First-principles data

RPBE//rev-vdW-DF2 run on reaction Rh(acac)(cod)* + H* → Rh(cod)* + Hacac* on Rh(111) precovered with 5.1 H per nm², 1.57 nm² cell, Hacac: acetylacetone (enol), acac: acetylacetonate, cod: 1,5-cyclooctadiene (remark: a lower path, on which other bonds change too, may exist; the clean surface's value is doubtful; the clean surface's cell may differ in width) finished: change in apparent activation energy relative to the clean surface, both measured from the gas phase = 0.01 eV
optB88-vdW//rev-vdW-DF2 run on reaction Ru(Me-amd)2(CO)2* → Ru(Me-amd)2(CO)* + CO* on Ru(10-15) precovered with 10.6 B per nm², 1.69 nm² cell, Me-amd: N,N'-dimethylacetamidinate (remark: the same calculation in rev-vdW-DF2 missed its lab check on clean surfaces' barriers; the barrier may be far too high, as the path may not begin at the reactant's lowest pose; the saddle has no imaginary mode on a rigid slab; the surface itself rearranges; the search may have missed a lower arrangement of the layer; it binds differently on the clean surface) finished: change in apparent activation energy relative to the clean surface, both measured from the gas phase = 2.15 eV
r2SCAN+rVV10//rev-vdW-DF2 run on N2H4* decomposition to 2 NH2* on the acetylacetonate-covered Ir(211) surface (1.6 ligands/nm²), 1.82 nm² cell, acac: acetylacetonate (remark: the same calculation in rev-vdW-DF2 missed its lab check on clean surfaces' barriers; the layer has a lower arrangement that the search missed; the layer rearranges into a higher form than its reference, and a lower one may exist; the search may have missed a lower arrangement of the layer; the clean surface's cell may differ in width) finished: change in apparent activation energy relative to the clean surface, both measured from the gas phase = 0.18 eV
RPBE//rev-vdW-DF2 run on bond-breaking step HCHO* → CH2* + oxygen adatom on molybdenum (110) with a preadsorbed C6H6 density of 1.7 nm⁻², surface cell area 1.75 nm² (remark: the clean surface's cell may differ in width) finished: change in apparent activation energy relative to the clean surface, both measured from the gas phase = 0.24 eV
optB88-vdW//rev-vdW-DF2 run on reaction Ru(chd)(CO)3* → Ru(CO)3* + chd* on Al-terminated RuAl(100) precovered with 14.9 Al per nm², 1.61 nm² cell, chd: 1,3-cyclohexadiene (remark: the same calculation in rev-vdW-DF2 missed its lab check on clean surfaces' barriers; the layer is metastable; the clean surface's value is doubtful; DFT didn't follow the whole path; it binds differently on the clean surface) finished: change in apparent activation energy relative to the clean surface, both measured from the gas phase = -0.26 eV
rev-vdW-DF2 run on the reaction CoCp(CO)2* → Co(cyclo[CCHCHCHCH])(CO)2* + H* on Co/Si-terminated CoSi(100) precovered with 6.4 Cl per nm², 1.56 nm² cell (remark: this method missed its lab check on clean surfaces' barriers) finished: change in apparent activation energy relative to the clean surface, both measured from the gas phase = 1.54 eV
optB88-vdW//rev-vdW-DF2 run on *SiH3N(CH3)2 decomposition to *N(CH3)2 + *SiH3 over the Si-terminated (10-12) facet of TaSi2 already covered by 7.9 Br adatoms per nm², surface cell area 1.53 nm² (remark: the same calculation in rev-vdW-DF2 missed its lab check on clean surfaces' barriers; the layer has a lower arrangement that the search missed; the saddle has no imaginary mode on a rigid slab; the surface itself rearranges; the layer rearranges into a higher form than its reference, and a lower one may exist; may include a further rebuilding of the surface; a lower path, on which other bonds change too, may exist; it binds differently on the clean surface) finished: change in apparent activation energy relative to the clean surface, both measured from the gas phase = 4.51 eV
RPBE//rev-vdW-DF2 run on the reaction Ni(CH2CHCH2)2* → Ni(CH2CHCH2)(CH2CHCH)* + H* on Ni/Si-terminated NiSi(111) precovered with 7.8 Ni per nm², 1.16 nm² cell (remark: the barrier may be far too high, as the path may not begin at the reactant's lowest pose; a lower path, on which other bonds change too, may exist; it binds differently on the clean surface) finished: change in apparent activation energy relative to the clean surface, both measured from the gas phase = -0.46 eV